We ran detailed balance with unit sticking on rev-vdW-DF2 on Al(N(CH3)2)2Cl adsorbed on Al/Cu-terminated θ-CuAl2(101) (remark: this method missed its lab check on binding energies) and found that its lg(k_des/s⁻¹) at T = 200 °C is -5.8, its lg(k_des/s⁻¹) at T = 300 °C is -1.4 and its lg(k_des/s⁻¹) at T = 400 °C is 1.7. We ran detailed balance with unit sticking on rev-vdW-DF2 on Ni(dmap)2 adsorbed on Al-terminated Ni2Al3(10-11) (dmap: 1-dimethylamino-2-propoxide) (remark: this method missed its lab check on binding energies) and found that its lg(k_des/s⁻¹) at T = 200 °C is -37.8, its lg(k_des/s⁻¹) at T = 300 °C is -28.0 and its lg(k_des/s⁻¹) at T = 400 °C is -21.1. When adsorbed Ir(C2H4)2(acac) on the iridium (100) surface (acac: acetylacetonate) is calculated with detailed balance with unit sticking on rev-vdW-DF2 (remark: this method missed its lab check on binding energies), the lg(k_des/s⁻¹) at T = 200 °C is -18.5, the lg(k_des/s⁻¹) at T = 300 °C is -11.7 and the lg(k_des/s⁻¹) at T = 400 °C is -7.1. We ran detailed balance with unit sticking on r2SCAN+rVV10//rev-vdW-DF2 on AlCl adsorbed on Al-terminated NiAl(100) (remark: the same calculation in rev-vdW-DF2 missed its lab check on binding energies) and found that its lg(k_des/s⁻¹) at T = 200 °C is -16.1, its lg(k_des/s⁻¹) at T = 300 °C is -10.5 and its lg(k_des/s⁻¹) at T = 400 °C is -6.7. When Al(C2H5)F2 on the Al/Ru-terminated (110) surface of RuAl is calculated with detailed balance with unit sticking on r2SCAN+rVV10//rev-vdW-DF2 (remark: the same calculation in rev-vdW-DF2 missed its lab check on binding energies; the slab's lower magnetic state isn't used), the lg(k_des/s⁻¹) at T = 200 °C is -4.4, the lg(k_des/s⁻¹) at T = 300 °C is -0.5 and the lg(k_des/s⁻¹) at T = 400 °C is 2.3. When CH2CCHCCH on the (001) face of Al/Cu-terminated η2-CuAl in the b < c < a setting is calculated with detailed balance with unit sticking on RPBE//rev-vdW-DF2 (remark: the same calculation in rev-vdW-DF2 missed its lab check on binding energies), the lg(k_des/s⁻¹) at T = 200 °C is 0.1, the lg(k_des/s⁻¹) at T = 300 °C is 3.5 and the lg(k_des/s⁻¹) at T = 400 °C is 5.9.